{"compound": "hydroxylated (0001) slab of hexagonal La2O3 (OH coverage: 10.0 nm⁻²)", "system": "surface O atom (bonded to 2 H and La; donating an H bond to O; 0.7 Å above the adsorbate-free surface's top heavy atom) beside reacted SiHCl3 (split into Cl2HSi (on O) and Cl (on La)), at a coverage of 0.83/nm²", "method": "r²SCAN ΔSCF on r²SCAN+rVV10 geometries", "remark": "its lab check passed, but had no case like this; one of several forms of this termination; the surface is metastable, as it has a lower form; the substrate's O line converged slowly; other products may be lower", "O 1s XPS shift due to initial-state effects, measured from the substrate's own peak [eV]": 1.91}
{"compound": "β-gallium(III) oxide", "system": "C_O-Fe_Ga, charge +1, spin 2, on the Ga site with 6 O at a mean 2.00 Å and the O site with 3 Ga at a mean 1.87 Å, about Cs symmetry, nucleus: O with 2 Ga at 1.84 to 1.95 Å and 1 Fe at 1.93 Å, 1.93 Å from the atom with the most spin, mean of 2 alike", "method": "HSE06", "remark": "may be spin-contaminated", "integrated p spin density inside the atomic PAW sphere [electrons]": 0.099}
{"compound": "hexagonal zirconium diboride", "space_group": "No. 191", "system": "additional atom of gallium, kick-out configuration on an B site", "method": "r²SCAN", "magnetic moment on the Ga atom [Bohr magnetons]": 0, "relaxation volume ΔV_rel [Å3]": 23.6, "minimum Ga-B distance [Å]": 2.04, "minimum Ga-Zr distance [Å]": 2.63}
{"compound": "aqueous [Bi(C2H8N2)(OH)(H2O)4]²⁺", "system": "distorted pentagonal bipyramidal, singlet, ligand bound by 2 amine N; ligand, in any protonation state: ethylenediamine", "method": "ωB97M-V/SMD//B3LYP-D4 with no outer waters", "lowest Wiberg bond order from Bi to the ligand's amine N": 0.42, "greatest Bi–amino N bond order (Wiberg) to the ligand": 0.44, "WBI of the Bi–O(hydroxide) bond": 0.66, "lowest Bi–H2O bond order (Wiberg)": 0.09, "max. WBI(Bi–OH2)": 0.17}